Computed values

an additional Br atom in a-Ru50Ta50 (averaged over amorphous models, bottleneck saddle of the minimum-barrier percolation path) was studied in r²SCAN (remark: a learned potential made the glass), where its closest host-atom distance from Br equals 2.37 angstrom and its coordination of Br equals 7.
Within r²SCAN, an additional Br atom in a-Ta2N (averaged over amorphous models, bottleneck saddle of the minimum-barrier percolation path) (remark: a learned potential made the glass) is found to have a closest host-atom distance from Br of 2.47 angstrom and a coordination of Br of 7.3.